Computed values

FeCoAs2 [Pmn21], -2.4% biaxial strain in the (001) plane / PBEsol / distance from iron to the furthest atom in its first coordination sphere: 2.919 angstrom / relative change in the (001) interplanar spacing: 2.311 %
monoclinic Fe₅Ni₃ [C2, no. 5], ε_[010] = -3%, uniaxial / PBEsol / distance from iron to the furthest atom in its first coordination sphere: 2.557 angstrom / average lateral strain: 1.230 %
orthorhombic Fe₃Co [Cmmm, no. 65], ε_[100] = +0.8%, uniaxial / PBEsol / distance from iron to the furthest atom in its first coordination sphere: 2.435 angstrom / average lateral strain: -0.274 %
orthorhombic BaFe₂S₃ [Cmcm, no. 63], ε_[100] = +1.5%, uniaxial / PBE (remark: doubtful) / distance from iron to the furthest atom in its first coordination sphere: 2.175 angstrom / average lateral strain: -0.404 %
beta-iron tetraphosphide, (001)-plane biaxial strain: -4.5% / PBEsol / distance from iron to the furthest atom in its first coordination sphere: 2.288 angstrom / relative change in the (001) interplanar spacing: 1.607 %
orthorhombic iron monoselenide [Cmme, no. 67], (001)-plane biaxial strain: +1.5% / rVV10 / distance from iron to the furthest atom in its first coordination sphere: 2.685 angstrom / relative change in the (001) interplanar spacing: -1.131 %
monoclinic Fe₂Ni [C2/m, no. 12], (001)-plane biaxial strain: +0.5% / PBEsol / distance from iron to the furthest atom in its first coordination sphere: 2.557 angstrom / relative change in the (001) interplanar spacing: -0.564 %
orthorhombic FeNiSSe [Pmm2, no. 25], (001)-plane biaxial strain: -2% / rev-vdW-DF2 / distance from iron to the furthest atom in its first coordination sphere: 2.551 angstrom / relative change in the (001) interplanar spacing: 2.013 %
MnFe3 [C2/m], +0.75% uniaxial strain along [100] / LDA / distance from iron to the furthest atom in its first coordination sphere: 2.417 angstrom / average lateral strain: -0.158 %
monoclinic Mn₃Fe₃Ga₂ [C2/m, no. 12], (010)-plane biaxial strain: +0.8% / PBEsol / distance from iron to the furthest atom in its first coordination sphere: 2.608 angstrom / relative change in the (010) interplanar spacing: -1.271 %
MnP-type FeP [Pnma], -1% biaxial strain in the (001) plane / PBEsol (remark: not the ground state) / distance from iron to the furthest atom in its first coordination sphere: 2.297 angstrom / relative change in the (001) interplanar spacing: 0.720 %
monoclinic Fe₃PtNi₂ [C2/m, no. 12], (001)-plane biaxial strain: +1% / PBE / distance from iron to the furthest atom in its first coordination sphere: 2.657 angstrom / relative change in the (001) interplanar spacing: -1.022 %